First-principles data

Task: estimate the r2SCAN meta-GGA result for alpha-scandium.
Answer: elongation of the equilibrium shape 1.04, flatness of the equilibrium shape 1, mean surface energy of the equilibrium shape 1.302 J/m², formation energy of a 5 nm particle 0.253 eV per atom and sphericity of the equilibrium shape 0.96

Q: What does r2SCAN+rVV10 give for Cu2ZrTe3 in C2/m?
A: The elongation of the equilibrium shape is 1.37, the flatness of the equilibrium shape is 1.481, the share of the equilibrium shape on its main form of face is 35 %, the mean surface energy of the equilibrium shape is 0.46 J/m², the formation energy of a 5 nm particle is -0.494 eV per atom and the sphericity of the equilibrium shape is 0.85.

Q: What does r2SCAN+rVV10 give for HgSb2 in P-3m1?
A: The elongation of the equilibrium shape is 1, the flatness of the equilibrium shape is 1.07, the share of the equilibrium shape on its main form of face is 37 %, the mean surface energy of the equilibrium shape is 0.449 J/m², the formation energy of a 5 nm particle is 0.142 eV per atom and the sphericity of the equilibrium shape is 0.96.

Task: estimate the r2SCAN+rVV10 result for CdZn4Se5 in I-4m2.
Answer: elongation of the equilibrium shape 1, flatness of the equilibrium shape 1, share of the equilibrium shape on its main form of face 66 %, mean surface energy of the equilibrium shape 0.53 J/m², formation energy of a 5 nm particle -0.697 eV per atom and sphericity of the equilibrium shape 0.907